DFT results

rev-vdW-DF2 predicts that a 2-atom Ru cluster on Si(110), with one H on each top Si atom (lowest form found, including any reaction with the surface) (remark: the same calculation in r2SCAN+rVV10 missed its lab check; it reacts with the surface, and a lower structure may well be missing) has a binding energy per atom against isolated adatoms (positive if bound) of 0.54 eV, an energy per atom relative to the bulk metal of 1.70 eV and a binding energy per atom against free atoms (positive if bound) of 5.46 eV.
RPBE predicts that a 5-atom Sb cluster on TiN(111), with a full layer of NH in the places of the next N (lowest form found, unreacted with the surface) (remark: the same calculation in r2SCAN+rVV10 missed its lab check; an idealized termination) has a binding energy per atom against isolated adatoms (positive if bound) of 1.86 eV, an energy to detach one atom as an isolated adatom of 1.33 eV, a binding energy per atom against free atoms (positive if bound) of 2.00 eV and an energy to split into adsorbed clusters of 3 and 2 atoms of 1.83 eV.
rev-vdW-DF2 gives a 2-atom Ti cluster on α-cristobalite SiO2(101) with 4.9 single silanols per nm² (lowest form found, unreacted with the surface) (remark: the same calculation in r2SCAN+rVV10 missed its lab check; may include a change of the surface itself; an atom lies within the surface; rests on an intact structure that is metastable against reacting with the surface; the flat form isn't level) a binding energy per atom against isolated adatoms (positive if bound) of 1.61 eV, an energy to detach one atom as an isolated adatom of 3.21 eV, an energy per atom relative to the bulk metal of 2.55 eV and a binding energy per atom against free atoms (positive if bound) of 2.84 eV.